Simulation summary

According to DFT (r2SCAN), Ti2Si (I4/mcm) has a root-mean-square displacement of Ti along one axis at 0 K of 0.041 angstrom and a root-mean-square displacement of Si along one axis at 0 K of 0.044 angstrom. At the DFT (r2SCAN) level, PrRuSi2 (P21/m, monoclinic) shows a root-mean-square displacement of Pr along one axis at 0 K of 0.033 angstrom, a root-mean-square displacement of Ru along one axis at 0 K of 0.032 angstrom and a root-mean-square displacement of Si along one axis at 0 K of 0.048 angstrom. According to DFT (r2SCAN), AgO4Te (P21/c, monoclinic) has a root-mean-square displacement of Ag along one axis at 0 K of 0.036 angstrom, a root-mean-square displacement of Te along one axis at 0 K of 0.028 angstrom and a root-mean-square displacement of O along one axis at 0 K of 0.056 angstrom. At the DFT (r2SCAN) level, AgBiOTe (P4/nmm, tetragonal) shows a root-mean-square displacement of Ag along one axis at 0 K of 0.047 angstrom, a root-mean-square displacement of Bi along one axis at 0 K of 0.039 angstrom, a root-mean-square displacement of O along one axis at 0 K of 0.061 angstrom and a root-mean-square displacement of Te along one axis at 0 K of 0.041 angstrom. At the r2SCAN+rVV10 level, CuI2O2Sr2 (I4/mmm, tetragonal) shows a root-mean-square displacement of Sr along one axis at 0 K of 0.041 angstrom, a root-mean-square displacement of Cu along one axis at 0 K of 0.041 angstrom, a root-mean-square displacement of O along one axis at 0 K of 0.060 angstrom and a root-mean-square displacement of I along one axis at 0 K of 0.042 angstrom. According to r2SCAN+rVV10, Br6Ca2Ge (P-31m, trigonal) has a root-mean-square displacement of Ca along one axis at 0 K of 0.058 angstrom, a root-mean-square displacement of Ge along one axis at 0 K of 0.052 angstrom and a root-mean-square displacement of Br along one axis at 0 K of 0.053 angstrom. According to r2SCAN+rVV10, ordered Hf0.5Zr0.5Se0.5S2.5 (Pm, monoclinic) has a root-mean-square displacement of Hf along one axis at 0 K of 0.031 angstrom, a root-mean-square displacement of Zr along one axis at 0 K of 0.036 angstrom, a root-mean-square displacement of Se along one axis at 0 K of 0.044 angstrom and a root-mean-square displacement of S along one axis at 0 K of 0.051 angstrom. According to r2SCAN+U+rVV10, CrMn5O12 (C2/m, monoclinic) has a root-mean-square displacement of Mn along one axis at 0 K of 0.036 angstrom, a root-mean-square displacement of Cr along one axis at 0 K of 0.040 angstrom and a root-mean-square displacement of O along one axis at 0 K of 0.051 angstrom. According to r2SCAN+rVV10, PbRb2Te6Th2 (C2/m, monoclinic) has a root-mean-square displacement of Rb along one axis at 0 K of 0.056 angstrom, a root-mean-square displacement of Pb along one axis at 0 K of 0.043 angstrom, a root-mean-square displacement of Th along one axis at 0 K of 0.035 angstrom and a root-mean-square displacement of Te along one axis at 0 K of 0.043 angstrom. According to DFT (r2SCAN), N4Zr3 (Pnma, orthorhombic) has a root-mean-square displacement of Zr along one axis at 0 K of 0.034 angstrom and a root-mean-square displacement of N along one axis at 0 K of 0.053 angstrom. At the r2SCAN+rVV10 level, Ba2Sb2Sr (P-3m1, trigonal) shows a root-mean-square displacement of Ba along one axis at 0 K of 0.044 angstrom, a root-mean-square displacement of Sr along one axis at 0 K of 0.053 angstrom and a root-mean-square displacement of Sb along one axis at 0 K of 0.043 angstrom. At the r2SCAN+U level, MgVSi2O6 (C2/c) shows a root-mean-square displacement of Mg along one axis at 0 K of 0.052 angstrom, a root-mean-square displacement of V along one axis at 0 K of 0.039 angstrom, a root-mean-square displacement of Si along one axis at 0 K of 0.040 angstrom and a root-mean-square displacement of O along one axis at 0 K of 0.055 angstrom.